Simulation summary

Sr3NiAl3Ge2 (#157) / GGA-PBEsol / N(E) within ~0.4 eV of EF 0.450 states/eV per atom
MgY2Zn2Cd2 (#12) / r²SCAN / formation energy per atom -0.34 eV per atom
CaB2C2 (I4/mcm) / r²SCAN / formation energy per atom -0.48 eV per atom
La3Ir7Cu2 (#12) / r²SCAN / unit-cell edge length a 9.341 Å / cell length b 5.393 Å / c 9.077 Å
In2S3 (#167), Y on the In site (Y_In), site fraction 1/12 / GGA-PBEsol / substitutional energy -3.54 eV
ordered TaW0.75Mo0.25 (#47) / HSE12 / N(E) within ~0.4 eV of EF 0.621 states/eV per atom
Pb3SnS4 (#31) / evGW0@r2SCAN / calculated width of the largest electronic gap close to EF 0.907 eV / calculated HOMO-LUMO energy gap ΔEHL 0.907 eV
Ba4Mg4PbGe3 (I4mm) / r²SCAN / formation energy per atom -0.63 eV per atom